Relaxed structures from a DFT study of these cases:
- C on Si's site with added H near the interface of SiO2 on 4H-SiC(11-20)
- C on Si's site near the interface of SiO2 on 4H-SiC(11-20)

They can include metastable forms and reference structures, such as a clean host or a free molecule. Learned potentials proposed many of the starting structures, and made any amorphous part.

A periodic cell (C81H5O57Si105, net moment 1 μB), relaxed in r2SCAN:
248
Lattice="10.6618 0 0 0 10.0772 0 0.455 0.5969 26.1351" pbc="T T T"
C 8.103 2.119 0.522
Si 2.803 0.162 0.619
C 2.823 2.085 0.584
C 6.417 9.524 0.614
Si 8.118 0.217 0.711
Si 4.571 5.194 0.719
C 4.55 7.084 0.658
C 10.048 7.228 0.738
Si 6.342 7.629 0.662
Si 1.018 2.64 0.766
Si 6.329 2.73 0.77
C 0.932 4.537 0.777
C 6.336 4.602 0.816
Si 9.919 5.358 0.783
C 1.084 9.52 0.754
Si 1.173 7.675 0.885
Si 9.019 2.736 2.137
Si 0.124 0.178 2.223
Si 5.446 0.157 2.162
Si 3.696 2.675 2.186
C 3.683 4.559 2.239
C 7.268 7.114 2.222
Si 3.717 7.719 2.249
Si 9.044 7.778 2.233
C 3.672 9.624 2.194
C 9.011 9.665 2.228
C 5.461 2.045 2.26
C 0.118 2.062 2.261
C 9.025 4.627 2.268
Si 1.91 5.169 2.288
Si 7.247 5.23 2.309
C 1.98 7.04 2.37
Si 2.799 0.174 3.748
C 2.793 2.067 3.741
C 8.132 2.095 3.722
C 6.354 9.623 3.727
Si 8.126 0.202 3.76
Si 1.011 2.687 3.795
Si 6.35 2.689 3.787
C 1.015 4.568 3.818
C 6.348 4.58 3.817
Si 4.576 5.206 3.783
Si 9.908 5.219 3.807
C 4.609 7.106 3.775
C 9.912 7.122 3.784
Si 1.033 7.726 3.823
Si 6.377 7.739 3.766
C 1.025 9.616 3.764
Si 0.131 0.174 5.31
Si 5.462 0.175 5.289
C 0.127 2.065 5.328
C 5.463 2.068 5.323
Si 3.684 2.69 5.296
Si 9.015 2.7 5.296
C 3.686 4.581 5.319
C 9.017 4.587 5.334
Si 1.911 5.209 5.34
Si 7.24 5.216 5.343
C 1.919 7.105 5.348
C 7.25 7.112 5.312
Si 3.696 7.731 5.309
Si 9.021 7.741 5.318
C 3.686 9.62 5.293
C 9.011 9.632 5.302
Si 2.797 0.175 6.84
Si 8.125 0.18 6.845
C 2.796 2.07 6.839
C 8.126 2.074 6.844
C 4.581 7.108 6.843
Si 6.355 7.736 6.846
C 6.348 9.625 6.838
Si 1.017 2.692 6.867
Si 6.349 2.695 6.867
C 1.021 4.58 6.875
C 6.353 4.585 6.88
Si 4.577 5.213 6.858
Si 9.908 5.216 6.866
C 9.91 7.113 6.856
Si 1.025 7.733 6.87
C 1.018 9.622 6.853
C 5.462 2.077 8.412
C 10.789 2.07 8.412
Si 3.682 2.694 8.384
Si 9.013 2.695 8.394
C 3.691 4.582 8.395
C 9.019 4.584 8.399
Si 1.913 5.211 8.409
Si 7.245 5.219 8.416
C 1.914 7.108 8.401
C 7.244 7.115 8.384
Si 3.69 7.732 8.377
Si 9.02 7.736 8.391
C 3.682 9.622 8.381
C 9.01 9.624 8.387
Si 5.458 10.259 8.386
Si 10.788 10.253 8.396
C 2.792 2.065 9.914
C 8.123 2.069 9.936
C 1.024 4.577 9.948
Si 4.589 5.214 9.931
Si 9.911 5.209 9.932
C 4.584 7.108 9.902
C 9.913 7.105 9.924
Si 1.022 7.73 9.934
Si 6.357 7.744 9.915
C 1.008 9.623 9.937
C 6.338 9.636 9.932
Si 2.786 10.251 9.921
Si 8.12 10.253 9.928
Si 1.014 2.69 9.96
Si 6.352 2.705 9.964
C 6.367 4.592 9.973
Si 3.677 2.687 11.449
C 7.269 7.129 11.442
Si 3.683 7.728 11.421
C 5.466 2.114 11.53
C 10.776 2.074 11.524
Si 9.003 2.688 11.479
C 3.697 4.565 11.451
C 9.033 4.575 11.47
Si 1.938 5.203 11.476
Si 7.266 5.243 11.514
C 1.916 7.098 11.458
Si 9.044 7.732 11.466
C 3.672 9.618 11.459
C 9.001 9.619 11.467
Si 5.439 10.283 11.476
Si 10.776 10.251 11.486
C 2.75 2.022 12.925
C 4.61 7.056 12.889
Si 6.336 7.761 12.929
C 8.094 2.037 13.021
C 1.124 4.596 13.049
Si 4.564 5.184 12.993
Si 10.006 5.189 12.96
C 9.941 7.068 13.001
Si 1.057 7.72 13.015
C 0.989 9.59 13.016
C 6.285 9.642 13.004
Si 2.756 10.223 13.001
Si 8.07 10.207 13.005
Si 1.031 2.691 13.081
Si 6.362 2.747 13.12
C 6.381 4.705 13.134
C 6.739 5.558 14.369
Si 3.833 7.686 14.4
Si 3.571 2.588 14.45
Si 9.043 2.652 14.456
C 9.3 4.468 14.481
C 7.139 7.021 14.455
C 2.061 7.191 14.532
Si 8.962 7.564 14.523
C 3.707 9.528 14.502
C 8.941 9.452 14.476
Si 10.671 10.125 14.529
C 10.758 1.93 14.607
C 5.372 2.055 14.618
C 3.715 4.492 14.576
H 8.272 4.85 14.565
Si 2.007 5.311 14.608
Si 5.443 10.221 14.611
H 8.469 9.838 15.387
O 6.377 5.1 15.614
H 2.875 2.09 15.651
O 9.663 6.814 15.848
O 4.698 7.252 15.756
O 6.2 9.418 15.838
O 3.013 9.482 15.812
O 5.474 2.73 15.926
Si 4.974 4.316 15.95
O 1.06 5.036 15.901
Si 10.102 5.231 15.945
O 0.509 9.377 15.89
O 8.467 2.291 15.968
O 0.357 2.351 16.012
Si 6.249 7.769 15.977
Si 1.771 8.369 15.974
Si 9.699 2.742 16.954
O 9.65 4.359 17.249
O 4.473 4.695 17.422
O 6.927 7.431 17.42
O 1.671 7.563 17.36
O 9.669 1.995 18.353
Si 7.17 8.076 18.906
Si 4.591 4.31 18.981
Si 1.729 7.782 18.956
O 8.608 8.838 18.962
O 5.868 9.012 19.133
O 3.292 8.079 19.23
O 3.958 2.869 19.252
O 0.619 8.899 19.345
O 6.151 4.296 19.376
O 3.817 10.473 19.605
O 1.416 6.46 19.846
Si 9.326 2.079 19.926
O 3.797 5.37 19.883
Si 4.428 9.028 19.857
Si 9.825 9.18 20.001
O 7.209 7.047 20.146
Si 3.327 1.764 20.222
O 1.725 1.941 20.242
O 7.78 2.429 20.186
O 9.681 0.626 20.491
O 10.196 3.181 20.719
Si 6.902 3.681 20.672
Si 2.498 5.694 20.789
Si 1.02 2.951 21.294
O 1.804 4.362 21.363
O 7.768 4.851 21.352
O 9.719 8.364 21.384
O 4.609 8.641 21.415
Si 7.188 6.333 21.599
O 3.73 1.815 21.785
O 5.825 3.251 21.773
O 3.031 6.598 22.029
O 5.667 6.345 22.168
Si 4.422 7.36 22.387
Si 5.006 2.211 22.673
O 1.026 2.296 22.785
O 8.108 6.994 22.753
Si 8.989 8.344 22.82
O 5.897 0.917 22.985
O 7.996 9.576 23.126
Si 7.192 0.657 23.919
O 8.073 2.025 23.928
O 4.419 7.891 23.91
O 4.535 2.896 24.045
O 10.041 3.767 24.042
O 10.137 8.28 23.966
Si 0.861 3.131 24.159
O 2.225 4.024 24.338
O 7.592 4.561 24.437
Si 8.644 3.302 24.744
Si 3.638 3.67 25.124
Si 3.965 8.353 25.378
Si 10.303 8.982 25.405
O 6.475 10.467 25.379
O 4.319 5.098 25.531
Si 7.769 5.796 25.505
O 7.451 7.421 25.468
O 0.969 9.958 25.526
O 3.872 9.992 25.48
O 9.149 10.117 25.525
O 0.761 2.454 25.634
H 6.013 2.884 25.743
O 9.379 5.651 25.679
O 2.475 7.746 25.703
H 1.913 5.531 26.042

A periodic cell (C81H5O57Si105, charge +1), relaxed in r2SCAN:
248
Lattice="10.6618 0 0 0 10.0772 0 0.455 0.5969 26.1351" pbc="T T T"
C 8.096 2.117 0.517
Si 2.796 0.162 0.62
C 2.813 2.083 0.584
C 6.409 9.521 0.609
Si 8.11 0.215 0.709
Si 4.565 5.192 0.714
C 4.544 7.081 0.657
C 10.042 7.225 0.741
Si 6.335 7.626 0.658
Si 1.009 2.637 0.763
Si 6.321 2.726 0.759
C 0.924 4.533 0.778
C 6.329 4.598 0.808
Si 9.913 5.355 0.78
C 1.08 9.518 0.761
Si 1.168 7.672 0.887
Si 9.01 2.731 2.131
Si 0.115 0.173 2.224
Si 5.438 0.151 2.156
Si 3.687 2.671 2.18
C 3.675 4.554 2.235
C 7.259 7.109 2.22
Si 3.709 7.714 2.247
Si 9.036 7.773 2.231
C 3.665 9.618 2.196
C 9.003 9.66 2.228
C 5.452 2.039 2.251
C 0.108 2.057 2.259
C 9.016 4.622 2.266
Si 1.901 5.164 2.285
Si 7.238 5.225 2.3
C 1.973 7.034 2.373
Si 2.789 0.167 3.745
C 2.782 2.059 3.739
C 8.122 2.088 3.72
C 6.346 9.615 3.724
Si 8.116 0.195 3.756
Si 1 2.68 3.79
Si 6.339 2.681 3.774
C 1.004 4.561 3.818
C 6.336 4.571 3.805
Si 4.565 5.199 3.775
Si 9.898 5.213 3.803
C 4.6 7.099 3.776
C 9.903 7.115 3.786
Si 1.024 7.719 3.822
Si 6.367 7.731 3.761
C 1.016 9.609 3.767
Si 0.12 0.166 5.308
Si 5.451 0.163 5.28
C 0.115 2.057 5.327
C 5.449 2.056 5.309
Si 3.67 2.68 5.287
Si 9.003 2.691 5.289
C 3.672 4.57 5.314
C 9.004 4.578 5.334
Si 1.898 5.201 5.336
Si 7.228 5.205 5.323
C 7.24 7.101 5.312
Si 3.686 7.721 5.307
Si 9.011 7.732 5.315
C 3.676 9.61 5.296
C 9.001 9.623 5.304
C 1.908 7.096 5.352
Si 2.785 0.162 6.836
Si 8.114 0.169 6.841
C 2.779 2.057 6.837
C 8.111 2.064 6.843
Si 6.333 2.68 6.842
Si 4.561 5.2 6.845
C 4.571 7.095 6.848
Si 6.345 7.722 6.841
C 6.339 9.609 6.835
Si 1.001 2.683 6.861
C 1.005 4.571 6.875
C 6.335 4.569 6.852
Si 9.894 5.207 6.863
C 9.9 7.103 6.861
Si 1.015 7.724 6.87
C 1.006 9.613 6.858
C 5.44 2.05 8.384
C 10.769 2.062 8.413
Si 3.661 2.676 8.374
Si 8.995 2.686 8.388
C 3.666 4.565 8.387
C 9 4.574 8.405
Si 1.893 5.203 8.403
Si 7.224 5.197 8.372
C 1.904 7.099 8.41
C 7.237 7.092 8.386
Si 3.68 7.718 8.377
Si 9.011 7.726 8.39
C 3.67 9.605 8.387
C 9 9.615 8.392
Si 5.446 10.233 8.374
Si 10.777 10.246 8.393
C 2.76 2.048 9.914
C 8.102 2.064 9.943
Si 6.319 2.666 9.917
C 6.33 4.558 9.897
Si 4.554 5.192 9.913
Si 9.894 5.209 9.934
C 4.577 7.087 9.912
C 9.909 7.105 9.937
Si 1.021 7.73 9.938
Si 6.353 7.712 9.914
C 0.998 9.62 9.947
C 6.338 9.595 9.925
Si 2.777 10.233 9.923
Si 8.111 10.245 9.925
Si 0.989 2.688 9.953
C 0.998 4.576 9.952
C 5.402 2.003 11.444
Si 3.632 2.661 11.441
C 3.637 4.549 11.448
Si 7.23 5.18 11.405
Si 3.698 7.704 11.438
C 10.756 2.089 11.533
Si 8.985 2.692 11.485
C 9.011 4.582 11.497
Si 1.881 5.212 11.482
C 1.92 7.106 11.478
C 7.28 7.077 11.459
Si 9.043 7.747 11.464
C 3.66 9.589 11.479
C 8.996 9.631 11.475
Si 5.43 10.198 11.456
Si 10.775 10.267 11.485
C 6.247 4.458 12.815
C 4.656 7.014 12.925
C 2.714 2.051 12.965
C 8.049 2.062 13.03
Si 6.273 2.615 12.96
Si 4.543 5.142 12.959
Si 9.893 5.293 13.013
C 9.959 7.157 13.02
Si 6.402 7.661 12.976
Si 1.083 7.77 13.023
C 0.989 9.648 13.038
C 6.321 9.572 13.025
Si 2.762 10.241 13.017
Si 8.082 10.228 13.011
Si 0.982 2.747 13.087
C 1.034 4.644 13.092
H 6.797 4.765 13.682
Si 3.868 7.677 14.42
C 5.359 2.041 14.545
Si 3.572 2.612 14.48
Si 8.858 2.809 14.511
C 3.737 9.521 14.505
C 8.975 9.577 14.509
Si 10.68 10.27 14.533
C 10.635 2.117 14.61
C 3.76 4.527 14.596
C 8.86 4.796 14.582
Si 1.996 5.355 14.614
C 7.364 7.023 14.628
C 2.078 7.23 14.554
Si 9.095 7.742 14.563
Si 5.463 10.209 14.6
C 7.598 5.589 14.931
H 8.489 9.958 15.415
H 2.906 2.14 15.712
O 6.726 5.048 15.749
O 4.797 7.227 15.744
O 5.662 2.81 15.758
O 0.962 5.055 15.841
O 6.23 9.439 15.848
O 3.099 9.476 15.842
Si 5.137 4.371 15.902
O 9.808 7.012 15.903
O 0.594 9.54 15.876
O 8.414 2.404 16.044
O 0.304 2.473 16.015
Si 10.052 5.398 16.008
Si 6.308 7.81 16.042
Si 1.791 8.445 15.984
Si 9.676 2.844 16.999
O 9.611 4.477 17.268
O 4.656 4.717 17.379
O 1.664 7.627 17.355
O 6.973 7.451 17.471
O 9.675 2.097 18.386
Si 4.665 4.324 18.956
Si 1.762 7.814 18.96
Si 7.214 8.116 18.96
O 8.648 8.883 18.979
O 5.906 9.045 19.148
O 3.979 2.898 19.18
O 3.33 8.108 19.204
O 6.207 4.282 19.397
O 0.659 8.925 19.37
O 3.846 10.504 19.563
O 3.845 5.4 19.813
O 1.461 6.467 19.808
Si 4.452 9.063 19.855
Si 9.36 2.121 19.974
Si 9.868 9.213 20.025
Si 3.355 1.798 20.174
O 1.752 1.971 20.208
O 7.259 7.073 20.175
O 7.813 2.429 20.26
O 9.748 0.665 20.494
O 10.24 3.229 20.741
Si 6.932 3.691 20.722
Si 2.555 5.707 20.747
Si 1.073 2.974 21.287
O 1.883 4.37 21.328
O 7.801 4.871 21.373
O 9.736 8.391 21.395
O 4.621 8.678 21.412
Si 7.222 6.35 21.628
O 3.764 1.85 21.731
O 5.843 3.291 21.815
O 3.071 6.616 21.985
O 5.694 6.381 22.169
Si 4.443 7.389 22.381
Si 5.009 2.223 22.672
O 1.07 2.317 22.774
O 8.145 7 22.777
Si 9.008 8.361 22.833
O 5.896 0.924 22.974
O 7.996 9.582 23.122
Si 7.187 0.66 23.916
O 8.068 2.025 23.924
O 4.413 7.904 23.906
O 4.504 2.878 24.043
O 10.039 3.756 24.025
O 10.158 8.296 23.969
Si 0.864 3.137 24.155
O 2.216 4.044 24.345
O 7.59 4.56 24.429
Si 8.643 3.301 24.738
Si 3.627 3.671 25.124
Si 3.958 8.355 25.379
Si 10.304 8.987 25.413
O 6.469 10.464 25.373
O 4.317 5.096 25.526
Si 7.765 5.794 25.499
O 7.447 7.419 25.466
O 0.967 9.962 25.535
O 3.866 9.994 25.482
O 9.145 10.116 25.525
O 0.758 2.454 25.626
H 6.005 2.881 25.732
O 9.376 5.645 25.675
O 2.47 7.745 25.703
H 1.906 5.529 26.044

A periodic cell (C81H5O57Si105, charge +1), relaxed in r2SCAN:
248
Lattice="10.6618 0 0 0 10.0772 0 0.455 0.5969 26.1351" pbc="T T T"
C 8.102 2.118 0.521
Si 2.801 0.163 0.617
C 2.821 2.085 0.586
C 6.416 9.524 0.613
Si 8.116 0.217 0.709
Si 4.57 5.194 0.717
C 4.549 7.084 0.658
C 10.047 7.227 0.738
Si 6.341 7.629 0.66
Si 1.017 2.64 0.766
Si 6.328 2.729 0.768
C 0.931 4.536 0.778
C 6.335 4.601 0.816
Si 9.919 5.358 0.781
C 1.083 9.52 0.755
Si 1.173 7.675 0.883
Si 9.018 2.735 2.133
Si 0.122 0.178 2.221
Si 5.445 0.157 2.159
Si 3.695 2.675 2.183
C 3.682 4.559 2.241
C 7.266 7.114 2.222
Si 3.715 7.719 2.246
Si 9.043 7.777 2.23
C 3.671 9.623 2.195
C 9.01 9.664 2.228
C 5.46 2.045 2.261
C 0.117 2.062 2.262
C 9.024 4.626 2.268
Si 1.909 5.169 2.285
Si 7.246 5.23 2.307
C 1.979 7.039 2.371
Si 2.797 0.174 3.745
C 2.792 2.066 3.743
C 8.131 2.094 3.724
C 6.353 9.623 3.727
Si 8.124 0.201 3.756
Si 1.01 2.686 3.792
Si 6.349 2.689 3.784
C 1.014 4.568 3.82
C 6.346 4.579 3.819
Si 4.575 5.206 3.78
Si 9.907 5.219 3.804
C 4.607 7.106 3.776
C 9.911 7.121 3.785
Si 1.031 7.725 3.819
Si 6.375 7.739 3.761
C 1.024 9.615 3.766
Si 0.129 0.174 5.306
Si 5.46 0.174 5.284
C 0.126 2.064 5.33
C 5.462 2.067 5.325
Si 3.683 2.689 5.292
Si 9.014 2.699 5.291
C 3.685 4.58 5.322
C 9.015 4.586 5.336
Si 1.91 5.209 5.337
Si 7.24 5.215 5.339
C 1.917 7.104 5.35
C 7.248 7.111 5.313
Si 3.694 7.731 5.304
Si 9.019 7.74 5.313
C 3.685 9.619 5.295
C 9.009 9.631 5.304
Si 2.794 0.174 6.834
Si 8.123 0.179 6.84
C 2.795 2.068 6.842
C 8.124 2.073 6.846
C 4.579 7.107 6.845
Si 6.353 7.736 6.838
C 6.346 9.624 6.84
Si 1.016 2.691 6.863
Si 6.348 2.694 6.862
C 1.02 4.579 6.878
C 6.351 4.583 6.883
Si 4.576 5.213 6.854
Si 9.907 5.215 6.861
C 9.908 7.111 6.857
Si 1.023 7.732 6.865
C 1.016 9.621 6.855
C 5.459 2.076 8.416
C 10.788 2.068 8.415
Si 3.68 2.692 8.379
Si 9.012 2.693 8.388
C 3.689 4.58 8.4
C 9.019 4.582 8.402
Si 1.912 5.21 8.405
Si 7.246 5.217 8.409
C 1.912 7.106 8.404
C 7.242 7.113 8.383
Si 3.687 7.732 8.37
Si 9.018 7.735 8.384
C 3.679 9.62 8.383
C 9.008 9.623 8.389
Si 5.454 10.258 8.379
Si 10.786 10.251 8.39
C 2.791 2.062 9.919
C 8.12 2.068 9.938
Si 4.588 5.213 9.923
Si 9.91 5.208 9.927
C 4.581 7.106 9.904
C 9.911 7.104 9.925
Si 1.02 7.728 9.928
Si 6.352 7.746 9.898
C 1.005 9.621 9.94
C 6.335 9.636 9.933
Si 2.783 10.247 9.916
Si 8.118 10.251 9.921
Si 1.011 2.686 9.957
Si 6.351 2.7 9.958
C 1.026 4.573 9.956
C 6.364 4.59 9.979
Si 3.672 2.674 11.448
C 7.269 7.133 11.43
Si 3.675 7.726 11.414
C 5.464 2.108 11.537
C 10.771 2.071 11.528
Si 8.998 2.683 11.473
C 3.708 4.557 11.461
C 9.025 4.572 11.475
Si 1.933 5.2 11.48
Si 7.272 5.256 11.491
C 1.911 7.093 11.463
Si 9.046 7.736 11.456
C 3.669 9.614 11.463
C 8.997 9.62 11.469
Si 10.774 10.248 11.482
Si 5.435 10.272 11.47
C 2.743 2.013 12.927
C 4.603 7.052 12.893
Si 6.331 7.754 12.897
C 8.084 2.041 13.025
Si 4.529 5.19 13
Si 9.996 5.188 12.959
C 9.935 7.065 12.999
Si 1.058 7.717 13.015
C 0.984 9.585 13.018
C 6.283 9.627 13.011
Si 2.75 10.215 13
Si 8.066 10.202 13.002
Si 1.022 2.682 13.08
Si 6.346 2.721 13.124
C 1.113 4.591 13.059
C 6.409 4.723 13.16
C 6.707 5.564 14.364
C 7.128 6.983 14.447
Si 3.825 7.688 14.406
Si 3.557 2.568 14.45
Si 9.041 2.637 14.463
C 9.299 4.462 14.492
C 2.058 7.187 14.537
Si 8.976 7.565 14.513
C 8.929 9.444 14.479
C 3.7 9.526 14.509
Si 10.669 10.116 14.53
C 10.752 1.923 14.611
C 5.364 2.046 14.622
C 3.706 4.48 14.58
Si 1.993 5.311 14.613
Si 5.439 10.207 14.613
H 8.288 4.803 14.67
H 8.466 9.829 15.395
O 6.338 5.125 15.547
H 2.876 2.089 15.668
O 9.631 6.802 15.843
O 4.705 7.246 15.753
O 6.211 9.4 15.829
O 3.012 9.476 15.819
O 5.507 2.73 15.92
O 1.058 5.037 15.914
O 0.502 9.366 15.889
O 0.348 2.349 16.013
O 8.458 2.291 15.972
Si 4.938 4.28 15.959
Si 10.105 5.225 15.963
Si 6.248 7.763 16.009
Si 1.767 8.364 15.99
Si 9.692 2.73 16.969
O 9.636 4.353 17.252
O 4.508 4.708 17.423
O 6.941 7.403 17.424
O 1.661 7.55 17.364
O 9.662 1.983 18.359
Si 7.177 8.06 18.924
Si 4.598 4.316 18.999
Si 1.725 7.782 18.966
O 8.609 8.828 18.959
O 5.866 8.985 19.112
O 3.931 2.888 19.242
O 3.283 8.105 19.215
O 0.61 8.896 19.339
O 6.158 4.283 19.378
O 3.864 10.492 19.595
Si 9.327 2.07 19.94
O 3.808 5.397 19.872
O 1.422 6.459 19.851
Si 4.433 9.031 19.855
Si 9.822 9.17 20.008
Si 3.331 1.765 20.22
O 1.726 1.916 20.241
O 7.782 2.421 20.192
O 7.215 7.031 20.155
O 9.678 0.616 20.496
O 10.208 3.175 20.715
Si 6.906 3.673 20.685
Si 2.506 5.692 20.792
Si 1.031 2.937 21.292
O 1.829 4.343 21.341
O 7.773 4.842 21.36
O 9.713 8.35 21.384
O 4.612 8.633 21.407
Si 7.192 6.323 21.616
O 3.73 1.819 21.781
O 5.818 3.251 21.774
O 3.035 6.593 22.032
O 5.668 6.34 22.172
Si 4.425 7.358 22.391
Si 5.003 2.207 22.677
O 1.031 2.294 22.785
O 8.111 6.986 22.764
Si 8.99 8.339 22.826
O 5.896 0.913 22.981
O 7.995 9.572 23.123
Si 7.191 0.654 23.918
O 8.071 2.022 23.926
O 4.421 7.895 23.909
O 4.531 2.891 24.048
O 10.04 3.762 24.037
O 10.142 8.28 23.965
Si 0.86 3.129 24.16
O 2.223 4.024 24.338
O 7.59 4.559 24.436
Si 8.643 3.3 24.741
Si 3.635 3.67 25.124
Si 3.964 8.354 25.378
Si 10.304 8.982 25.405
O 6.473 10.464 25.377
O 4.317 5.098 25.532
Si 7.768 5.795 25.504
O 7.451 7.42 25.468
O 0.969 9.958 25.528
O 3.872 9.994 25.481
O 9.149 10.115 25.524
O 0.759 2.454 25.635
H 6.011 2.88 25.744
O 9.379 5.647 25.679
O 2.475 7.745 25.703
H 1.912 5.531 26.043

A periodic cell (C81H5O57Si105, charge +1), relaxed in r2SCAN:
248
Lattice="10.6618 0 0 0 10.0772 0 0.455 0.5969 26.1351" pbc="T T T"
C 8.107 2.124 0.521
Si 2.808 0.171 0.624
C 2.831 2.092 0.589
C 4.554 7.091 0.631
C 6.423 9.528 0.625
Si 8.124 0.222 0.714
Si 4.578 5.199 0.709
C 10.052 7.233 0.729
Si 6.351 7.633 0.658
Si 1.029 2.65 0.787
Si 6.334 2.735 0.77
C 0.942 4.544 0.789
C 6.345 4.608 0.815
Si 9.93 5.362 0.784
C 1.09 9.525 0.758
Si 1.179 7.68 0.88
Si 9.027 2.741 2.141
Si 0.133 0.183 2.23
Si 5.455 0.161 2.17
Si 3.706 2.682 2.189
C 3.694 4.566 2.238
C 7.274 7.118 2.221
Si 3.724 7.724 2.239
Si 9.052 7.782 2.23
C 3.68 9.628 2.197
C 9.02 9.67 2.231
C 5.47 2.049 2.263
C 0.127 2.067 2.276
C 9.034 4.632 2.27
Si 1.92 5.176 2.294
Si 7.255 5.234 2.31
C 1.988 7.046 2.368
C 2.804 2.071 3.749
C 8.142 2.099 3.729
C 6.364 9.627 3.735
Si 2.809 0.178 3.754
Si 8.135 0.206 3.764
Si 1.021 2.692 3.806
Si 6.36 2.693 3.79
C 1.026 4.574 3.827
C 6.357 4.583 3.819
Si 4.586 5.211 3.782
Si 9.918 5.224 3.809
C 4.617 7.111 3.771
C 9.922 7.126 3.783
Si 1.043 7.731 3.824
Si 6.385 7.743 3.766
C 1.035 9.62 3.773
Si 0.143 0.179 5.319
Si 5.473 0.178 5.295
C 0.139 2.07 5.341
C 5.474 2.071 5.329
Si 3.695 2.694 5.302
Si 9.027 2.704 5.302
C 3.697 4.584 5.325
C 9.028 4.591 5.339
Si 1.922 5.214 5.347
Si 7.251 5.218 5.341
C 7.26 7.115 5.314
Si 3.707 7.735 5.309
Si 9.032 7.745 5.318
C 3.697 9.624 5.304
C 9.022 9.636 5.31
C 1.929 7.11 5.354
C 4.593 7.111 6.849
Si 6.368 7.738 6.846
C 6.36 9.627 6.848
Si 2.809 0.177 6.851
Si 8.138 0.183 6.852
C 2.808 2.072 6.852
C 8.138 2.077 6.856
Si 1.029 2.696 6.877
Si 6.36 2.696 6.868
C 1.033 4.585 6.888
C 6.364 4.585 6.88
Si 4.589 5.216 6.86
Si 9.92 5.219 6.868
C 9.923 7.116 6.859
Si 1.038 7.737 6.875
C 1.03 9.626 6.868
C 5.472 2.073 8.418
C 10.802 2.075 8.429
Si 3.694 2.693 8.393
Si 9.025 2.699 8.404
C 3.702 4.583 8.404
C 9.033 4.587 8.406
Si 1.929 5.216 8.418
Si 7.256 5.217 8.408
C 1.93 7.112 8.412
C 7.259 7.114 8.386
Si 3.705 7.734 8.383
Si 9.035 7.739 8.39
C 3.695 9.623 8.401
C 9.024 9.629 8.4
Si 5.471 10.257 8.394
Si 10.802 10.258 8.409
C 2.804 2.066 9.936
Si 4.592 5.211 9.937
Si 9.932 5.214 9.931
C 4.601 7.107 9.913
C 9.936 7.111 9.927
Si 1.043 7.738 9.94
Si 6.376 7.739 9.914
C 6.353 9.63 9.945
Si 2.804 10.252 9.944
Si 8.133 10.258 9.938
C 8.132 2.074 9.958
Si 1.028 2.696 9.971
Si 6.356 2.695 9.963
C 1.046 4.585 9.972
C 6.369 4.583 9.961
C 1.025 9.629 9.964
C 7.3 7.111 11.43
Si 3.719 7.724 11.438
C 5.464 2.087 11.531
C 10.788 2.087 11.54
Si 3.679 2.682 11.471
Si 9.018 2.694 11.499
C 3.711 4.567 11.487
C 9.057 4.581 11.464
Si 1.933 5.216 11.511
Si 7.288 5.221 11.47
C 1.944 7.114 11.48
Si 9.063 7.748 11.451
C 3.687 9.613 11.502
C 9.018 9.631 11.482
Si 5.459 10.257 11.493
Si 10.793 10.269 11.504
C 4.662 7.043 12.908
Si 6.411 7.705 12.945
C 2.742 2.035 12.97
Si 4.649 5.17 12.999
Si 9.91 5.255 12.994
C 9.979 7.123 12.988
Si 1.078 7.76 13.008
C 6.321 9.6 13.025
Si 2.774 10.235 13.047
Si 8.093 10.216 13.021
C 8.1 2.031 13.059
Si 1.009 2.721 13.095
Si 6.366 2.71 13.087
C 1.061 4.619 13.123
C 6.46 4.652 13.09
C 0.997 9.64 13.075
C 7.244 5.304 14.327
C 8.713 4.698 14.351
C 7.305 6.941 14.44
Si 3.886 7.658 14.415
Si 3.615 2.581 14.476
Si 8.904 2.822 14.514
C 2.087 7.192 14.531
Si 9.043 7.638 14.499
C 8.977 9.511 14.512
C 5.407 2.009 14.615
C 10.674 2.111 14.644
C 3.808 4.484 14.561
Si 2.104 5.297 14.573
C 3.738 9.492 14.562
Si 5.493 10.167 14.637
Si 10.669 10.244 14.577
H 9.072 5.03 15.317
H 8.464 9.863 15.415
O 6.586 4.989 15.567
H 2.926 2.104 15.691
O 4.773 7.159 15.731
O 9.9 6.987 15.807
O 6.269 9.299 15.815
O 5.526 2.696 15.914
Si 5.131 4.314 15.899
Si 6.342 7.637 15.936
Si 1.752 8.378 15.921
O 3.071 9.384 15.926
O 0.579 9.481 15.937
O 0.42 2.61 15.983
O 1.331 5.072 15.987
O 8.553 2.702 16.137
Si 10.836 5.97 16.626
Si 9.879 3.146 16.991
O 1.237 7.274 17.317
O 4.591 4.709 17.362
O 9.991 4.798 17.363
O 6.989 7.306 17.395
O 9.863 2.418 18.395
Si 4.578 4.332 18.929
Si 7.086 8.026 18.86
O 3.08 8.132 18.922
O 8.465 8.893 18.922
Si 1.541 7.707 18.964
O 5.702 8.857 18.966
O 3.91 2.9 19.205
O 0.448 8.836 19.233
O 6.105 4.347 19.416
O 3.758 10.473 19.47
Si 4.266 8.982 19.677
O 3.717 5.421 19.757
Si 9.364 2.222 19.912
O 1.337 6.422 19.902
Si 9.691 9.232 19.941
O 7.804 2.525 20.115
O 7.188 7.069 20.143
Si 3.312 1.754 20.158
O 9.663 0.703 20.293
O 1.704 1.9 20.252
Si 6.886 3.715 20.683
Si 2.489 5.641 20.787
O 10.203 3.183 20.892
O 4.388 8.567 21.23
Si 1.052 2.889 21.358
O 1.869 4.285 21.352
O 7.744 4.886 21.366
O 9.652 8.476 21.352
Si 7.171 6.37 21.605
O 3.769 1.768 21.702
O 5.842 3.229 21.783
O 3.005 6.529 22.03
O 5.644 6.417 22.15
Si 4.357 7.379 22.341
Si 4.991 2.189 22.657
O 8.115 7.026 22.734
O 1.1 2.245 22.845
Si 8.975 8.389 22.819
O 5.867 0.894 22.997
O 7.971 9.6 23.135
O 4.358 7.975 23.836
Si 7.167 0.672 23.938
O 8.039 2.041 23.927
O 10.145 8.32 23.938
O 4.482 2.885 24.008
O 10.047 3.73 24.025
Si 0.869 3.116 24.193
O 2.211 4.041 24.361
O 7.605 4.575 24.43
Si 8.643 3.305 24.743
Si 3.635 3.672 25.123
Si 3.959 8.375 25.353
Si 10.308 8.995 25.398
O 6.465 10.476 25.397
O 4.334 5.096 25.518
Si 7.785 5.799 25.509
O 7.471 7.425 25.466
O 0.972 9.971 25.529
O 3.87 10.011 25.476
O 9.15 10.126 25.521
O 0.758 2.458 25.668
H 6.012 2.897 25.741
O 9.397 5.641 25.676
O 2.478 7.755 25.691
H 1.926 5.535 26.054
